First-principles data

* cubic Cu4SnZr (F-43m, No. 216): hybrid DFT (HSE06) (remark: without LO-TO splitting) highest optical phonon frequency at Γ 279 cm⁻¹
* tetragonal AsB2P (P-4m2, No. 115), pressurized to 4 GPa: DFT (r2SCAN) (remark: without LO-TO splitting) highest optical phonon frequency at Γ 787 cm⁻¹
* cubic GaMnPtRh (F-43m, No. 216): DFT (PBEsol) (remark: without LO-TO splitting) highest optical phonon frequency at Γ 238 cm⁻¹
* rhombohedral MnTa2Ti3 (R-3m, No. 166): HSEsol (remark: without LO-TO splitting) highest optical phonon frequency at Γ 359 cm⁻¹
* tetragonal CGdSn (P4/nmm, No. 129): DFT (r2SCAN) (remark: without LO-TO splitting) highest optical phonon frequency at Γ 482 cm⁻¹
* tetragonal Cd2Hg2MgSe5 (I-4m2, No. 119), uniaxial strain ε = -2.4% along [110]: MACE-MPA-0 (machine-learned potential) (remark: without LO-TO splitting) highest optical phonon frequency at Γ 274 cm⁻¹
* orthorhombic Co2CuY2 (Immm, No. 71), in the Y2Ir2Cu lattice: hybrid DFT (HSE06) (remark: doubtful; without LO-TO splitting) highest optical phonon frequency at Γ 231 cm⁻¹
* CuHg2InS4 (Cm): DFT (r2SCAN) (remark: without LO-TO splitting) highest optical phonon frequency at Γ 316 cm⁻¹
* CdMg2SeTe2 (I-4m2): PET-OMAD-S (machine-learned potential) (remark: without LO-TO splitting) highest optical phonon frequency at Γ 276 cm⁻¹
* orthorhombic Ca2CuGaRh (Imm2, No. 44): DFT (PBEsol) (remark: without LO-TO splitting) highest optical phonon frequency at Γ 234 cm⁻¹
* cubic AgSn2 (Fm-3m, No. 225): DFT (PBEsol) (remark: without LO-TO splitting) highest optical phonon frequency at Γ 120 cm⁻¹
* cubic Co2Mn (Fd-3m, No. 227): DFT (r2SCAN) (remark: without LO-TO splitting) highest optical phonon frequency at Γ 411 cm⁻¹